DFT results

Within PBE0-D3(BJ)//ωB97X-D3(BJ), the gas-phase electron-impact dissociative ionization SiH2(OH)2 + e⁻ → OH⁺ + SiH2(OH) + 2e⁻ (remark: not checked against measurements) is found to have a thermochemical threshold at 0 K of 18.31 eV.
the gas-phase negative-ion formation process CdI + e⁻ → I⁻ + Cd was studied in ωB97M-V//ωB97X-D3(BJ) (remark: not checked against measurements), where its thermochemical threshold at 0 K equals -1.93 eV.
Within B2GP-PLYP-D3(BJ)//ωB97X-D3(BJ), the gas-phase dissociation GeCl2(NMe2)2 → GeCl(NMe2)2 + Cl (remark: not checked against measurements) is found to have a bond dissociation energy D_0 of 4.05 eV.
the gas-phase reaction cyclo[CH(SiCl3)CHCHCHCH] → cyclo[C(SiCl2)CHCHCHCH] + HCl was studied in RPBE//PBE0-D3(BJ) (remark: not checked against measurements), where its ΔH_rxn at 298 K equals 236.9 kJ mol⁻¹.
RuCp2 adsorbed on 4H-SiC(0001), with one H on each top Si atom (adsorbed as the whole molecule, 1.02 per square nanometre) was studied in RPBE-D3//r2SCAN+rVV10 (remark: not checked against measurements), where its E_ads (negative for stable adsorption) equals -0.42 eV.
Within DFT (r2SCAN), nitrogen substituting for oxygen in amorphous InGaZnO4 with a low density of 4.75 g/cm³ (O site with d(O–Ga) = 1.84 Å and d(O–In) = 2.04, 2.11 Å in the defect-free cell, εF at CBM, μ = ½E(N2) and ½E(O2)) (remark: a learned potential made the glass; not checked against measurements, and a related check on crystals missed; one site in one model) is found to have a charged-state formation energy (q = -1) of 4.37 eV.
An O atom (of a hydroxyl; neighbours Ga at 1.97 Å (which has 4 O), Zn at 1.98 Å (4 O); H at 0.979 Å; 0.98 Å from the defect) at interstitial H (charge +1; as a hydroxyl; nearest metals Zn at 2.3 Å, Ga at 2.4 Å, Ga at 2.8 Å, Zn at 3.0 Å and Zn at 3.1 Å) in amorphous Ga-Zn oxide (Ga:Zn = 1:2) was studied in LAK on r2SCAN geometries (remark: such values missed their lab check; a learned potential made the glass; includes a lasting rearrangement of the glass), where its electric quadrupole coupling constant C_Q of the O-17 nucleus equals 6.50 MHz and its quadrupole asymmetry parameter η equals 0.78.
An O atom (neighbours In at 2.10 Å (which has 5 O), In at 2.16 Å (5 O), In at 2.22 Å (6 O); 3.62 Å from the defect) at an O vacancy holding one H (charge -1; as H on metal; the missing O was bonded to 3 In and 1 Ga; nearest metals In at 2.0 Å, Ga at 2.1 Å, In at 2.5 Å, In at 3.3 Å and In at 3.6 Å) in amorphous indium gallium oxide with an atomic In:Ga ratio of 3:1 was studied in HSE06 ΔSCF on r2SCAN geometries (remark: not checked against measurements; a learned potential made the glass; it may ionize in a larger cell; metals trap two of the electrons, and in HSE06 such forms are almost never as stable as charge +1; includes a lasting rearrangement of the glass; without the cell's charged background, about 0.2 eV higher per unit of positive charge), where its O 1s core-level shift (CLS) from the mean O binding energy in the pristine film equals -0.33 eV.